First-principles data

Formula, Space group, Case, Method, Result
TaMo3W4B4, "Amm2, orthorhombic", -, HSE06, calculated bandgap energy 0.00 eV
(110) MnAgAl2 surface, "P4/mmm, tetragonal", thickness t = 3.9 Å, LDA, net magnetic moment μ 0.79 μB/atom
SnB2TiO6, "R-3, rhombohedral", "neutral O interstitial (O_i), calculated in a cell of 40 atoms", BLYP, calculated largest energy gap near the Fermi level 1.868 eV; calculated E_gap (HOMO-LUMO) 1.868 eV
GdCuO3, R-3c, "Zn substituting for Cu, 1 in 8", PBEsol+DMFT, max. long-lived d moment (PM state) 0.151 μB; instantaneous d-shell moment (maximum over sites) 0.947 μB